Computed values

Calculations on a two-dimensional structure of ordered GaSe$_{0.5}$S$_{0.5}$ (P3m1) (3 layers) with DFT (r2SCAN) (remark: doubtful) yield a conduction band minimum below the vacuum level of 3.94 eV.
Calculations on a (110) slab of Cu$_4$OS (P$\bar{4}$3m) (6.4 Å film) with DFT (PBEsol) yield a conduction band minimum below the vacuum level of 4.65 eV.
With PBE+D3, we obtain for the (100) surface of SnGeSi (Imm2) (8.3 Å film, hydrogen-capped) a conduction band minimum below the vacuum level of 3.59 eV.
With DFT-LDA, we obtain for a two-dimensional structure of ordered Sb$_2$Se$_{1.5}$Te$_{1.5}$ (Pm) (1 layer) (remark: doubtful) a conduction band minimum below the vacuum level of 4.41 eV.
Calculations on a sheet of Sr2SbPSe6 with hybrid DFT (HSE06) yield a conduction band minimum below the vacuum level of 4.05 eV.
With DFT (r2SCAN), we obtain for a two-dimensional structure of MgFeClI$_2$Br (remark: doubtful) a conduction band minimum below the vacuum level of 4.99 eV.
Calculations on the (0001) surface of alpha-quartz SiO2 (P3221) (12.7 Å film) with PW91 yield a conduction band minimum below the vacuum level of 4.54 eV. Experimentally, SiO2 (phase not stated) has an electron affinity of 0.9 eV.
With optB88-vdW, we obtain for a two-dimensional structure of 1T-PtSSe (2 layers) (remark: doubtful) a conduction band minimum below the vacuum level of 5.47 eV.